Calculated properties

WNi2Au (space group P4/mmm), on the lattice of WNi2Cu by PBEsol => density of states within about 0.2 eV of the Fermi level 0.526 states/eV per atom, mean Fermi velocity 4.775 10⁵ m/s, Drude plasma energy (mean over directions) 6.139 eV, Drude plasma energy (in the basal plane) 6.418 eV, Drude plasma energy (along c) 5.540 eV, resistivity times mean free path, ρλ (mean over directions) 8.197 10⁻¹⁶ Ω m²
Fe2BiSbO8 (space group #71), +2.4% uniaxial strain along [100], other dimensions held by HSE06 (remark: doubtful: the k-points may have missed a band edge, or a crossing of bands) => calculated band gap 1.96 eV
EuIr2Ge2 (space group #139) by PBEsol => density 12.67 g/cm³, mean distance to the nearest neighbour 2.601 Å, lattice constant a 4.138 Å, lattice constant c 10.44 Å, mean distance from the Eu site to its 16 nearest neighbours 3.265 Å; vs measured: a = 4.172, c = 10.543 Å (CeAl2Ga2 type)
Mo2SnP (space group #31), on the lattice of Mo2AsP by r2SCAN+SOC => density of states within about 0.2 eV of the Fermi level 0.522 states/eV per atom
CaAg2Te2 (space group #164) by HSE06 => calculated smallest direct gap 1.789 eV
VMnAl2 (space group #216), -3% uniaxial strain along [110] by PET-OMat-S (machine-learned potential) (remark: without LO-TO splitting) => highest zone-center phonon frequency 407 cm-1
scandium oxysulfide (space group #164), -3% uniaxial strain along [0001] by QSGW => calculated band gap 4.67 eV
Ta3Nb2N5 (space group #187) by SevenNet-0 (machine-learned potential) => formation energy -1.01 eV/atom
ZnO (space group P63mc), -0.5% biaxial strain in the (11-20) plane by HSE06 => lowest optical phonon at the zone centre (negative if imaginary) 32.00 cm⁻¹
HfRhNiSn (space group #216) by PBEsol+DMFT => largest lasting moment of a d shell in the paramagnet 0.102 μB, largest instantaneous moment of a d shell 1.165 μB, mass enhancement of the quasiparticles 1.212
GeS2 (space group I-42d), at 6 GPa by r2SCAN => change in volume -16.40 %
HfIrCu (space group Cmcm) by PET-OMat-S (machine-learned potential) => volume 16.3 Å³/atom
HfRhPtPd (space group #47) by r2SCAN => phonon-limited resistivity at 300 K 20.2 μΩ cm
LuCu4In (space group #216) by HSE06 => lowest optical phonon at the zone centre (negative if imaginary) 107.9 cm⁻¹
CdHgS2 (space group #8) by LDA => formation energy -0.47 eV/atom
La3NOS2 (space group #12) by r2SCAN+D4 (remark: doubtful) => hole mass (harmonic mean over directions) 3.166 m_e
Pb4SSe3 (space group #160) by LDA => formation energy -0.30 eV/atom
Co2AlSi (space group #123) by SevenNet-0 (machine-learned potential) => bulk modulus 162 GPa
HgScAu2Si2 (space group #187) by vdW-DF-cx (remark: without LO-TO splitting) => highest zone-center phonon frequency 333 cm-1
silver bismuth tungstate (space group #82) by PBEsol => volume 13.2 Å³/atom
Cd2Mg2S3Se (space group #160) by SCAN+rVV10 => mean electron effective mass 0.21 m_e
PdPt3 (space group #139) by HSE06 => density of states within about 0.2 eV of the Fermi level 1.155 states/eV per atom, mean Fermi velocity 3.716 10⁵ m/s
Rh6CuNiAl4 (space group #139), -0.75% biaxial strain in the (100) plane by PET-OMat-S (machine-learned potential) => energy relative to the unstrained cell 1.776 meV/atom, mean in-plane stress, positive in tension -2.878 GPa
TaRu5Si4 (space group #123), +0.75% biaxial strain in the (110) plane by r2SCAN (remark: without LO-TO splitting) => highest zone-center phonon frequency 452 cm-1